Computed values

substrate-free HfO2 film 8 cation layers thick, cut parallel to the (112) plane of the tetragonal P42/nmc crystal, indices for (a, b, c) = (3.6, 3.6, 5.2) Å, 1 HF(ads) per 36 Å² on each side | one-shot HSE06 on r2SCAN+rVV10 orbitals and geometries (remark: not checked against measurements; the bare film is only metastable; it may have no barrier to the lower form; only metastable) | binding energy per adsorbed HF relative to the pristine film (negative for favorable binding): -3.098 eV
substrate-free Hf0.5Zr0.5O2 film 6 cation layers thick, cut parallel to the (001) plane of the tetragonal P42/nmc crystal, cations ordered in alternating Hf and Zr planes, 2 NH3 added to each face of the 26 Å² surface cell, Miller indices for a 3.6 × 3.6 × 5.2 Å cell | r2SCAN on r2SCAN+rVV10 geometries (remark: not checked against measurements; the bare film is only metastable; it may have no barrier to the lower form; only metastable) | binding energy per adsorbed NH3 relative to the pristine film (negative for favorable binding): -0.717 eV